First-principles data

the reaction Sc(cyclo[CCHCHCHCH])CpCl* → ScCpCl* + cyclo[CCHCHCHCH]* on Al/Sc-terminated Al3Sc(111) was studied in harmonic transition-state theory on RPBE//rev-vdW-DF2, where its log10(k_1/s⁻¹), forward step, T = 200 °C equals 7.4, its log10(k_1/s⁻¹), forward step, T = 300 °C equals 8.3, its log10(k_1/s⁻¹), forward step, T = 400 °C equals 9.0 and its log₁₀(k_−1/s⁻¹), reverse step, per site with θ = 1 for each reacting adsorbate, T = 300 °C equals 7.6. the reaction Co(tmeda)Cl2* + Al(CH3)2Cl* → Co(tmeda)Cl* + Al(CH3)2Cl2* on Al/Co-terminated CoAl(110) (tmeda: tetramethylethylenediamine) was studied in harmonic transition-state theory on optB88-vdW//rev-vdW-DF2 (remark: the same calculation in rev-vdW-DF2 missed its lab check on barriers; close to its periodic image, so may depend on the cell's size; only an estimate, as no saddle converged; further bonds break past the saddle), where its log10 of the forward rate constant in site⁻¹ s⁻¹ at 200 °C and unit coverages equals 5.2, its log10 of the forward rate constant in site⁻¹ s⁻¹ at 300 °C and unit coverages equals 6.2 and its log10 of the forward rate constant in site⁻¹ s⁻¹ at 400 °C and unit coverages equals 6.9. Within harmonic transition-state theory on RPBE//rev-vdW-DF2, the reaction CH3C(CH2)NC(CH3)NC(CH2)CH2* → CH3C(CH)NC(CH3)NC(CH2)CH2* + H* on Cu(111) is found to have a log10(k_1/s⁻¹), forward step, T = 200 °C of 1.7, a log10(k_1/s⁻¹), forward step, T = 300 °C of 3.7, a log10(k_1/s⁻¹), forward step, T = 400 °C of 5.1 and a log₁₀(k_−1/s⁻¹), reverse step, per site with θ = 1 for each reacting adsorbate, T = 300 °C of 6.7. Si(CH₃)₃(OC(CH₃)(CHC(CH₃)(O)))* → acac* + Si(CH₃)₃* on Ru(0001) (acac: acetylacetonate) was studied in harmonic transition-state theory on r²SCAN+rVV10//rev-vdW-DF2 (remark: the same calculation in rev-vdW-DF2 missed its lab check on barriers), where its log10(k_1/s⁻¹), forward step, T = 200 °C equals 2.3, its log10(k_1/s⁻¹), forward step, T = 300 °C equals 3.9, its log10(k_1/s⁻¹), forward step, T = 400 °C equals 5.1, its log₁₀(k_−1/s⁻¹), reverse step, per site with θ = 1 for each reacting adsorbate, T = 300 °C equals 2.2 and its log10 of the fraction of gas-phase collisions with the surface that lead to reaction at 300 °C equals 0.0.